According to transition-state theory on PBE0-D3(BJ), the gas-phase reaction Pd(dmap)2 + H2O → Pd(OH)(dmap) + Hdmap (dmap: 1-dimethylamino-2-propoxo) (remark: not checked against measurements; the saddle lies below the separated products; the barrier from the reactants' complex may be much higher) has a log10 of the effective first-order rate constant in s⁻¹ for 100 Pa of coreactant at 200 °C of -7.7, a log10 of the effective first-order rate constant in s⁻¹ for 100 Pa of coreactant at 300 °C of -4.6 and a log10 of the effective first-order rate constant in s⁻¹ for 100 Pa of coreactant at 400 °C of -2.3.
According to transition-state theory on CCSD(T)//PBE0-D3(BJ), the gas-phase reaction Sb(NEtMe)3 + NH3 → Sb(NH2)(NEtMe)2 + HNEtMe (remark: not checked against measurements; the barrier from the reactants' complex may be much higher) has a log10 of the effective first-order rate constant in s⁻¹ for 100 Pa of coreactant at 200 °C of -7.0, a log10 of the effective first-order rate constant in s⁻¹ for 100 Pa of coreactant at 300 °C of -5.4 and a log10 of the effective first-order rate constant in s⁻¹ for 100 Pa of coreactant at 400 °C of -4.3.
At the transition-state theory on ωB97M-V//PBE0-D3(BJ) level, the gas-phase reaction W(NtBu)2(NMe2)2 + NH3 → W(NtBu)2(NH2)(NMe2) + HNMe2 (remark: not checked against measurements; the barrier from the reactants' complex may be much higher) shows a log10 of the effective first-order rate constant in s⁻¹ for 100 Pa of coreactant at 200 °C of -4.6, a log10 of the effective first-order rate constant in s⁻¹ for 100 Pa of coreactant at 300 °C of -3.5 and a log10 of the effective first-order rate constant in s⁻¹ for 100 Pa of coreactant at 400 °C of -2.7.
According to transition-state theory on ωB97M-V//PBE0-D3(BJ), the gas-phase reaction SiMeCl3 + HF → SiMeFCl2 + HCl (remark: not checked against measurements; the barrier from the reactants' complex may be much higher) has a log10 of the effective first-order rate constant in s⁻¹ for 100 Pa of coreactant at 200 °C of -9.8, a log10 of the effective first-order rate constant in s⁻¹ for 100 Pa of coreactant at 300 °C of -7.6 and a log10 of the effective first-order rate constant in s⁻¹ for 100 Pa of coreactant at 400 °C of -6.0.